{"compound": "(H3O)2SnCl6·8H2O", "space_group": "#14", "method": "r²SCAN+rVV10", "density [g/cm³]": 1.99, "energy above competing phases [meV/atom]": -6, "cohesive energy [eV/atom]": 3.43}
{"compound": "TcSc3Ba4O12", "space_group": "#229", "method": "r²SCAN", "density [g/cm³]": 5.77, "energy above competing phases [meV/atom]": -43, "cohesive energy [eV/atom]": 6.12}
{"compound": "MgK2Te2", "space_group": "#72", "method": "r²SCAN", "density [g/cm³]": 3.14, "energy above competing phases [meV/atom]": -24, "cohesive energy [eV/atom]": 2.84}
{"compound": "In2VO8As", "space_group": "#38", "method": "r²SCAN", "density [g/cm³]": 5.01, "energy above competing phases [meV/atom]": 5, "cohesive energy [eV/atom]": 4.86}
{"compound": "MgCuSe4O10", "space_group": "#2", "method": "r²SCAN+U+rVV10", "density [g/cm³]": 4.32, "energy above competing phases [meV/atom]": 22}
{"compound": "Sn3Co2Fe", "space_group": "#65", "method": "GGA-PBEsol", "density [g/cm³]": 8.80, "states at Fermi level [per eV per atom]": 0.97}
{"compound": "In2Pt2K", "space_group": "#139", "method": "r²SCAN+rVV10", "density [g/cm³]": 8.34, "energy above competing phases [meV/atom]": 171, "cohesive energy [eV/atom]": 4.01, "states at Fermi level [per eV per atom]": 0.24}
{"compound": "(C6H10N2)Br2", "space_group": "#2", "method": "r²SCAN+rVV10", "density [g/cm³]": 2.15, "energy above competing phases [meV/atom]": 145, "cohesive energy [eV/atom]": 4.35}